Task: estimate the DFT-PBE result for lead(II) sulfite (PbSO₃) (space group P2₁/m) (+1% uniaxial deformation along [001]).
Answer: calculated direct band gap 3.331 eV

Task: estimate the DFT-PBE result for Ti3VWC5 (space group R3m) (+1.5% shear strain between [0001] and [1-100]).
Answer: avg. NN distance rNN 2.128 angstrom, distance from carbon to the closest atom in its first coordination shell 2.095 angstrom and largest C–ligand distance in the first coordination shell 2.183 angstrom